{"formula": "ordered Hf₀.₅Zr₀.₅O₂ (010) surface", "sg": "Pc", "case": "thickness t = 5.2 Å", "xc": "DFT-PBEsol", "γ_surf [J/m2]": 1.32}
{"formula": "ordered Mg₀.₅Zn₀.₅S₀.₅Se₀.₅ (112̄0) surface", "sg": "P3m1", "case": "thickness t = 8.1 Å", "xc": "RPBE", "remark": "doubtful: it includes the strain energy of another functional's geometry", "γ_surf [J/m2]": 0.30}
{"formula": "ordered Hf₀.₅Ti₀.₅O₂ (100) surface", "sg": "P2₁", "case": "thickness t = 9.7 Å", "xc": "PET-OMat-S (machine-learned potential)", "γ_surf [J/m2]": 1.21}
{"formula": "face-centered cubic nickel (111) surface", "case": "thickness t = 6.0 Å", "xc": "DFT-PBE", "remark": "doubtful: it includes the strain energy of another functional's geometry", "γ_surf [J/m2]": 1.91, "experimental value": "Ni (Fm-3m): mean surface energy = 1.82 J/m²"}
{"formula": "Ta3CN2", "sg": "Ama2", "case": "(010) surface, 9.0 Å film", "xc": "DFT-PBEsol", "γ_surf [J/m2]": 3.83}
{"formula": "YTaC₂ (112̄0) surface", "sg": "R3̄m", "case": "thickness t = 6.5 Å", "xc": "DFT-PBE", "remark": "doubtful: it includes the strain energy of another functional's geometry", "γ_surf [J/m2]": 2.32}
{"formula": "NiFe (001) surface", "sg": "Cccm", "case": "thickness t = 8.7 Å", "xc": "DFT-PBE", "γ_surf [J/m2]": 2.25}
{"formula": "W₂Mo (010) surface", "sg": "Fmmm", "case": "thickness t = 11.1 Å", "xc": "EAM (force field)", "γ_surf [J/m2]": 2.43}
{"formula": "zinc blende indium(III) phosphide (110) surface", "case": "thickness t = 8.3 Å", "xc": "CHGNet 0.3.0 (machine-learned potential)", "γ_surf [J/m2]": 0.20, "experimental value": "surface energy = 0.86 J/m² ((110) face, fracture surface energy)"}
{"formula": "L10 MnGa (110) surface", "case": "thickness t = 7.7 Å", "xc": "CHGNet 0.3.0 (machine-learned potential)", "γ_surf [J/m2]": 0.76}
{"formula": "gallia (112̄0) surface", "sg": "R3̄", "case": "thickness t = 10.2 Å", "xc": "PBE+D3", "remark": "doubtful: it includes the strain energy of another functional's geometry", "γ_surf [J/m2]": 1.19}
{"formula": "InSn (010) surface", "sg": "C2/m", "case": "thickness t = 5.7 Å", "xc": "AM05", "remark": "doubtful: it includes the strain energy of another functional's geometry", "γ_surf [J/m2]": 0.38}